FeCo4Pt5 in Pmmm, (110) slab, film 8.6 angstroms in thickness; r2SCAN; total magnetic moment per atom 1.4 μB per atom